{"compound": "rhombohedral LiAgTa2O6", "space_group": "R3", "system": "neutral silver vacancy, 40-atom cell, from the pure elements", "method": "DFT (PBEsol)", "defect formation energy [eV]": 0.38}
{"compound": "rock-salt cadmium selenide", "system": "(110) face, 4.0 Å film", "method": "DFT-LDA", "surface energy [J/m²]": 0.51}
{"compound": "Ga3AlAs2P2", "space_group": "P1", "system": "Ge substituting for Ga (site 3 of 3), 1 in 12", "method": "r2SCAN meta-GGA", "lattice constant a [Å]": 3.953, "lattice constant b [Å]": 6.811, "lattice constant c [Å]": 6.836, "mean distance from the doped site to its 4 nearest neighbours [Å]": 2.471, "change in volume per atom [%]": 0.831}
{"compound": "orthorhombic Si2P2S", "space_group": "Cmc2_1", "system": "(010) face, 6.3 Å film", "method": "DFT (PBEsol)", "mean distance to the nearest neighbour [Å]": 2.208, "distance between the film's outermost nuclei [Å]": 4.093, "shortest distance between two atoms [Å]": 2.158}
{"compound": "tetragonal In2AlP2Sb", "space_group": "I4mm", "system": "(100) face, 7.4 Å film", "method": "DFT (PBE)", "surface energy [J/m²]": 0.32}
{"compound": "rhombohedral Li2TaNbO6", "space_group": "R3", "system": "neutral lithium vacancy (site 1 of 2), 40-atom cell", "method": "DFT (PBE)", "theoretical widest gap near the Fermi level [eV]": 3.218, "theoretical gap between filled and empty levels [eV]": 0.000}
{"compound": "cubic manganese diselenide", "space_group": "Pa-3", "method": "r2SCAN meta-GGA", "remark": "not the ground state", "density of states within about 0.4 eV of the Fermi level [states/eV per atom]": 0.530, "spin polarisation near the Fermi level [%]": -7.00, "largest spin moment on one atom [μB]": 3.161, "measured": "MnSe2 (cubic, Pa-3): ordered moment 5 μB (for Mn, 4.2 K)"}
{"compound": "monoclinic zinc metasilicate", "space_group": "C2/m", "system": "neutral zinc vacancy, 30-atom cell, from the pure elements", "method": "MACE-MPA-0 (machine-learned potential)", "defect formation energy [eV]": 5.24}